Computed values

[PBE] TiTaO4 (Pmn21), on the lattice of TiVO4: mean nearest-neighbour distance = 1.941 Å, average Ta-site bond length (6 nearest neighbors) = 1.997 Å
[PBEsol] ilmenite-type KSbO3 (remark: doubtful): hole conductivity effective mass (directional harmonic mean) = 3.751 mₑ
[PBEsol] Hf2Zr5CN6 (Cm): shortest bond length from Zr to its first coordination sphere = 2.262 Å, first-shell Zr bond distance (max.) = 2.328 Å
[PET-OMat-S (machine-learned potential)] Co3Cu (I4/mmm), +0.8% (110) biaxial strain: strain energy per atom = 1.453 meV/atom, mean in-plane stress σ∥ (positive = tensile) = 2.623 GPa
[GFN1-xTB (tight binding)] NbWS2Se2 (P-6m2), +3% (0001) biaxial strain: mean density of states in a window of roughly ±0.2 eV centred on EF = 0.801 states/eV per atom, strain energy per atom = 13.05 meV/atom, mean in-plane stress σ∥ (positive = tensile) = 4.025 GPa
[LAK] In6AlP5As2 (R3m) (remark: doubtful: it includes the strain energy of another functional's geometry): formation energy per atom = -0.45 eV/atom
[PBE] beta-NiZn (Pm-3m), uniaxial ε_[001] = -3.6%, ε⊥ = 0: minimum optical phonon frequency ω_min at the Γ point (imaginary modes negative) = 248.8 cm-1
[PBE+D3(BJ)] Ga4N3P (P3m1) (remark: doubtful: the cell may not be fully relaxed): mass per unit volume = 4.092 g cm⁻³, c = 32.01 Å